Computed values

## gas-phase reaction Bi(OEt)3 → Bi(OEt)2 + OEt
ωB97M-V//PBE0-D3(BJ) results
remark: not checked against measurements
ΔH$_{diss}$(298 K) of the bond: 266.0 kJ mol⁻¹
Δ$_r$G (298 K, 1 bar): 210 kJ mol⁻¹
Δ$_r$G (500 K, 1 bar): 170 kJ mol⁻¹
Δ$_r$G (700 K, 1 bar): 131 kJ mol⁻¹

## gas-phase reaction Hf(OMe)3(OtBu) → Hf(OMe)2(OtBu) + OMe
CCSD(T)//PBE0-D3(BJ) results
remark: not checked against measurements
ΔH$_{diss}$(298 K) of the bond: 496.2 kJ mol⁻¹

## gas-phase reaction TeCl(OH) → TeCl + OH
r²SCAN-D4//PBE0-D3(BJ) results
remark: not checked against measurements; spin-orbit coupling is treated only roughly
ΔH$_{diss}$(298 K) of the bond: 260.5 kJ mol⁻¹

## gas-phase reaction Sn(NMe2)2(OiPr)2 → Sn(NMe2)(OiPr)2 + NMe2
PBE0-D3(BJ) results
remark: not checked against measurements
ΔH$_{diss}$(298 K) of the bond: 218.8 kJ mol⁻¹
ΔS$_{rxn}$ at 298 K and 1 bar: 216 J/(mol K)

## gas-phase reaction InF3 → InF2 + F
r²SCAN-D4//PBE0-D3(BJ) results
remark: not checked against measurements
ΔH$_{diss}$(298 K) of the bond: 417.9 kJ mol⁻¹

## gas-phase reaction Hf(NCO)4 → Hf(NCO)3 + NCO
r²SCAN-D4//PBE0-D3(BJ) results
remark: not checked against measurements
ΔH$_{diss}$(298 K) of the bond: 517.4 kJ mol⁻¹

## gas-phase reaction Hf(SiH3)4 → Hf(SiH3)3 + SiH3
r²SCAN-D4//PBE0-D3(BJ) results
remark: not checked against measurements
ΔH$_{diss}$(298 K) of the bond: 236.5 kJ mol⁻¹

## gas-phase reaction SiPhF3 → SiF3 + Ph
CCSD(T)//PBE0-D3(BJ) results
remark: not checked against measurements
ΔH$_{diss}$(298 K) of the bond: 459.0 kJ mol⁻¹

## gas-phase reaction Pt(OAc)2 → Pt(OAc) + OAc
PBE0-D3(BJ) results
remark: not checked against measurements
ΔH$_{diss}$(298 K) of the bond: 448.4 kJ mol⁻¹
ΔS$_{rxn}$ at 298 K and 1 bar: 224 J/(mol K)

## gas-phase reaction InCl2(OSiH3) → InCl(OSiH3) + Cl
PBE0-D3(BJ) results
remark: not checked against measurements
ΔH$_{diss}$(298 K) of the bond: 354.0 kJ mol⁻¹
ΔS$_{rxn}$ at 298 K and 1 bar: 135 J/(mol K)

## gas-phase reaction LaCl2(OSiMe3) → LaCl2 + OSiMe3
ωB97M-V//PBE0-D3(BJ) results
remark: not checked against measurements
ΔH$_{diss}$(298 K) of the bond: 567.0 kJ mol⁻¹
Δ$_r$G (298 K, 1 bar): 517 kJ mol⁻¹
Δ$_r$G (500 K, 1 bar): 480 kJ mol⁻¹
Δ$_r$G (700 K, 1 bar): 443 kJ mol⁻¹

## gas-phase reaction Al(CF3)3 → Al(CF3)2 + CF3
ωB97M(2)//PBE0-D3(BJ) results
remark: not checked against measurements
ΔH$_{diss}$(298 K) of the bond: 314.4 kJ mol⁻¹

## gas-phase reaction Cr(CO)5(CNMe) → Cr(CO)4(CNMe) + CO, CNMe: methyl isocyanide
PBE0-D3(BJ) results
remark: this method missed its lab check
ΔH$_{diss}$(298 K) of the bond: 182.2 kJ mol⁻¹
ΔS$_{rxn}$ at 298 K and 1 bar: 182 J/(mol K)

## gas-phase reaction Cu(hfac)(PH3) → Cu(hfac) + PH3, hfac: hexafluoroacetylacetonato
ωB97M(2)//PBE0-D3(BJ) results
remark: this method missed its lab check
ΔH$_{diss}$(298 K) of the bond: 161.4 kJ mol⁻¹

## gas-phase reaction Ta(NEt)(OtBu)3 → Ta(NEt)(OtBu)2 + OtBu
ωB97M(2)//PBE0-D3(BJ) results
remark: not checked against measurements
ΔH$_{diss}$(298 K) of the bond: 494.1 kJ mol⁻¹

## gas-phase reaction Bi(SiH3)3 → Bi(SiH3)2 + SiH3
ωB97M-V//PBE0-D3(BJ) in PySCF results
remark: not checked against measurements
ΔH$_{diss}$(298 K) of the bond: 222.5 kJ mol⁻¹

## gas-phase reaction GaH2(NEtMe) → GaH(NEtMe) + H
r²SCAN-D4//PBE0-D3(BJ) results
remark: not checked against measurements
ΔH$_{diss}$(298 K) of the bond: 330.2 kJ mol⁻¹

## gas-phase reaction Se(OiPr)2 → Se(OiPr) + OiPr
ωB97M(2)//PBE0-D3(BJ) results
remark: not checked against measurements
ΔH$_{diss}$(298 K) of the bond: 255.1 kJ mol⁻¹

## gas-phase reaction Fe(CO)4(PMe3) → Fe(CO)3(PMe3) + CO
ωB97M(2)//PBE0-D3(BJ) results
remark: this method missed its lab check; far from the other functionals; a ground state's spin is unsure
ΔH$_{diss}$(298 K) of the bond: 295.2 kJ mol⁻¹

## gas-phase reaction HfCl3(SH) → HfCl3 + SH
ωB97M-V//PBE0-D3(BJ) results
remark: not checked against measurements
ΔH$_{diss}$(298 K) of the bond: 386.4 kJ mol⁻¹
Δ$_r$G (298 K, 1 bar): 346 kJ mol⁻¹
Δ$_r$G (500 K, 1 bar): 317 kJ mol⁻¹
Δ$_r$G (700 K, 1 bar): 290 kJ mol⁻¹

## gas-phase reaction SiMe3(iPr-amd) → SiMe3 + iPr-amd, iPr-amd: N,N'-diisopropylacetamidinato
ωB97M(2)//PBE0-D3(BJ) results
remark: not checked against measurements
ΔH$_{diss}$(298 K) of the bond: 392.3 kJ mol⁻¹

## gas-phase reaction Y(vinyl)3 → Y(vinyl)2 + vinyl
PBE0-D3(BJ) results
remark: not checked against measurements
ΔH$_{diss}$(298 K) of the bond: 328.7 kJ mol⁻¹
ΔS$_{rxn}$ at 298 K and 1 bar: 176 J/(mol K)

## gas-phase reaction Cu(NMe2) → Cu + NMe2
ωB97M(2)//PBE0-D3(BJ) results
remark: not checked against measurements
ΔH$_{diss}$(298 K) of the bond: 199.7 kJ mol⁻¹

## gas-phase reaction Mn(acac)2 → Mn(acac) + acac, acac: acetylacetonato
r²SCAN-D4//PBE0-D3(BJ) results
remark: not checked against measurements
ΔH$_{diss}$(298 K) of the bond: 428.4 kJ mol⁻¹